DFT results

With PET-OMAD-S (machine-learned potential), we obtain for Zr<sub>4</sub>As<sub>3</sub>N [Pm-3m, #221] a Hill-averaged shear modulus G<sub>H</sub> of 61.38 GPa, a VRH-averaged elastic modulus E of 160.4 GPa, a frequency of the highest optical mode at Γ in the computed cell of 295.9 cm⁻¹, a VRH Poisson's ratio of 0.307, an aggregate compressional wave velocity V<sub>P</sub> of 5.619 km s⁻¹ and a shear sound speed (polycrystalline) of 2.967 km s⁻¹.
Calculations on GaIn<sub>4</sub>AsPSb<sub>3</sub> [Pm, #6] with PET-MAD-S 1.6 (machine-learned potential) yield a Hill-averaged shear modulus G<sub>H</sub> of 23.61 GPa, a VRH-averaged elastic modulus E of 61.11 GPa, a frequency of the highest optical mode at Γ in the computed cell of 304.3 cm⁻¹, a GaIn<sub>4</sub>As<sub>2</sub>Sb<sub>3</sub>–GaIn<sub>4</sub>P<sub>2</sub>Sb<sub>3</sub> mixing energy (R3m endmembers as reference) of -0.841 meV atom⁻¹, a VRH Poisson's ratio of 0.294 and an empirical Vickers hardness estimate of 3.565 GPa.
Calculations on Ta2W4CN5 [P3m1] with SevenNet-0 (machine-learned potential) yield a Hill-averaged shear modulus G<sub>H</sub> of 97.44 GPa, a VRH-averaged elastic modulus E of 267.1 GPa, an elastic constant C<sub>11</sub> of 471.7 GPa, an elastic constant C<sub>12</sub> of 269.1 GPa, an elastic constant C<sub>13</sub> of 216.9 GPa and an elastic constant C<sub>33</sub> of 801.1 GPa.
With PET-MAD-S 1.6 (machine-learned potential), we obtain for RbTlIn<sub>2</sub>I<sub>3</sub>Cl [Pm, #6] a Hill-averaged shear modulus G<sub>H</sub> of 3.90 GPa, a VRH-averaged elastic modulus E of 10.36 GPa, a frequency of the highest optical mode at Γ in the computed cell of 130.7 cm⁻¹, a VRH Poisson's ratio of 0.330, an aggregate compressional wave velocity V<sub>P</sub> of 1.832 km s⁻¹ and a shear sound speed (polycrystalline) of 0.924 km s⁻¹.
Calculations on HfZrS<sub>6</sub> [Pm, #6] with PET-MAD-S 1.6+D3(BJ) (machine-learned potential) yield a Hill-averaged shear modulus G<sub>H</sub> of 26.46 GPa, a VRH-averaged elastic modulus E of 64.71 GPa, a HfS<sub>3</sub>–ZrS<sub>3</sub> mixing energy (P21/m endmembers as reference) of 0.361 meV atom⁻¹ and a VRH Poisson's ratio of 0.223.
Calculations on Sb<sub>2</sub>Te<sub>2</sub>Se [Cm, #8] with PET-OMat-S+D3(BJ) (machine-learned potential) yield a Hill-averaged shear modulus G<sub>H</sub> of 18.84 GPa, a VRH-averaged elastic modulus E of 48.24 GPa, a frequency of the highest optical mode at Γ in the computed cell of 179.9 cm⁻¹, a Sb<sub>2</sub>Te<sub>3</sub>–Sb<sub>2</sub>Se<sub>3</sub> mixing energy (R-3m endmembers as reference) of 4.543 meV atom⁻¹ and a VRH Poisson's ratio of 0.280.
Calculations on Mg<sub>5</sub>AuZn<sub>2</sub> [I4/mcm, #140] with PET-OMAD-S (machine-learned potential) yield a Hill-averaged shear modulus G<sub>H</sub> of 26.75 GPa, a VRH-averaged elastic modulus E of 68.43 GPa, an elastic constant C<sub>11</sub> of 88.13 GPa, an elastic constant C<sub>12</sub> of 46.58 GPa, an elastic constant C<sub>13</sub> of 35.55 GPa and an elastic constant C<sub>33</sub> of 63.75 GPa.
With MACE-MPA-0 (machine-learned potential), we obtain for FeCo<sub>4</sub>Ni<sub>2</sub> [R3m, #160] a Hill-averaged shear modulus G<sub>H</sub> of 75.33 GPa, a VRH-averaged elastic modulus E of 198.1 GPa, an elastic constant C<sub>11</sub> of 320.9 GPa, an elastic constant C<sub>12</sub> of 122.3 GPa, an elastic constant C<sub>13</sub> of 91.23 GPa and an elastic constant C<sub>33</sub> of 350.5 GPa.